Calculated properties

Na₅Ca₂Al(PO₄)₄ (space group Cc, No. 9)
functional: r²SCAN
net moment: 0.0 μB/atom

CsHgTe (space group Immm)
functional: r2SCAN+rVV10
net moment: 0.0 μB/atom

FePd₆Bi (space group P4/mmm, No. 123)
functional: r²SCAN
net moment: 0.0 μB/atom

V₂Mo₂O₁₁ (space group C2/m, No. 12)
functional: r2SCAN+U
net moment: 0.0 μB/atom

Nd₂NiMnO₆ double perovskite
functional: r2SCAN+U
remark: 4f moments left out
net moment: 0.5 μB/atom

TlBi2F7 (space group P21/c)
functional: r2SCAN+rVV10
net moment: 0.0 μB/atom

Sc₂Tc₃Fe (space group P6₃/mmc, No. 194)
functional: r²SCAN
net moment: 0.0 μB/atom

Rb2Mg(H2P2O7)2·2H2O (space group P-1)
functional: r2SCAN+rVV10
net moment: 0.0 μB/atom

Mn8Si2B3 (space group Pmmn)
functional: r²SCAN
remark: the magnetic order is undecided
net moment: 0.0 μB/atom

La₃InO₆ (space group Cmc2₁, No. 36)
functional: HSE06
net moment: 0.0 μB/atom

Ga3AlSb4 (space group P-43m)
functional: r2SCAN+rVV10
net moment: 0.0 μB/atom

YNiIn₂ (space group Cmcm, No. 63)
functional: r²SCAN
net moment: 0.0 μB/atom